Simulation summary

- CsRhSe₂ [#160], neutral Se monovacancy (site 1 of 2), 28-atom supercell, referenced to the pure elements: DFT-LDA (remark: doubtful: it includes the strain energy of another functional's geometry) defect formation energy 2.97 eV
- Nb₃MoN₄ [#187], neutral N monovacancy (next to 6 Nb), 32-atom supercell, referenced to the pure elements: DFT (PBEsol) defect formation energy 3.11 eV
- Hf2ZrTaFe8 [P3m1], neutral Fe-on-Hf antisite (next to 12 Fe, 3 Hf and 1 Zr), 36-atom cell, from the pure elements: DFT (PBEsol) defect formation energy 1.21 eV
- NbPtPd₄ [#65], neutral antisite Pt on the Nb sublattice, 36-atom supercell, referenced to the pure elements: DFT (r2SCAN) defect formation energy 1.58 eV
- AuSb [#225], neutral antisite Sb on the Au sublattice, 32-atom supercell, Sb-rich conditions: hybrid DFT (HSE06) (remark: doubtful: it includes the strain energy of another functional's geometry) defect formation energy 0.40 eV
- Cd₄Hg₃SeTe₆ [#1], neutral Te monovacancy (site 1 of 6), 28-atom supercell, referenced to the pure elements: DFT (PBEsol) defect formation energy 1.79 eV
- CaY₃Pt₈ [#156], neutral antisite Y on the Pt sublattice (site 4 of 4), 36-atom supercell, referenced to the pure elements: vdW-DF-cx (remark: doubtful: it includes the strain energy of another functional's geometry) defect formation energy 0.73 eV
- Si₇C [#121], neutral Si monovacancy (site 1 of 3), 32-atom supercell, Si-rich conditions: DFT (PBEsol) defect formation energy 3.28 eV